Simulation summary

DFT-PBEsol gives the band of the Si-O stretch of OH bonded to Si (mixed with the bend of OH bonded to Si; motion of the slab's own bonds; the lower in wavenumber of 2 such; one mode per cell) at the reacting site after the step O-SiMe3* + SiH2Cl2 → O-SiH2Cl* + SiMe3Cl (earlier: SiMe3(NMe2) binds at O-H and loses NMe2 as HNMe2) on low-cristobalite SiO2(101) (single-silanol coverage: 4.9 nm⁻²) (cell area 1.6 nm²) (remark: such values missed their lab check in r2SCAN+rVV10; the product may have lower forms) a harmonic wavenumber of 884 cm-1.